Calculated properties

Ga2Al3As3Sb2 in Imm2, (100) surface, 4.1 Å film | PET-OMAD-S (machine-learned potential) | surface energy σ: 0.6 J/m^2
Cs3KS2 in P-4m2, neutral K vacancy, 24-atom cell | HSE06 hybrid DFT | total magnetization of the cell: 1 μB | highest spin moment of any atom: 0.108 μB
Ca<sub>5</sub>SbP<sub>2</sub> in Fmmm, Se<sub>P</sub>, on 1 of 8 sublattice sites | HSE06 hybrid DFT | DOS within ~0.4 eV of E<sub>F</sub>: 0.248 states/eV per atom
Pb<sub>3</sub>Mg<sub>3</sub>P<sub>2</sub>TeO<sub>14</sub> in P321, Si<sub>P</sub>, on 1 of 4 sublattice sites | DFT (PBEsol) | energy of substitution: 1.4 eV
CdPdMnTi in Pmmm | r2SCAN meta-GGA (remark: doubtful) | calculated bandgap energy: 0.0 eV
B2 RuSi, Rh<sub>Si</sub>, on 1 of 16 sublattice sites | HSE12s | DOS within ~0.4 eV of E<sub>F</sub>: 0.143 states/eV per atom
V<sub>2</sub>OH<sub>2</sub>F<sub>2</sub> in C2/c | HISS (remark: doubtful) | electron effective mass m*: 2.51 mₑ
Rh<sub>8</sub>Ti in I4/mmm, (110) facet, slab thickness = 11.4 Å | r2SCAN meta-GGA | mean nearest-neighbour (NN) spacing: 2.636 angstrom | film thickness measured between the outermost atomic centers: 9.348 angstrom | separation of the closest pair of atoms: 2.610 angstrom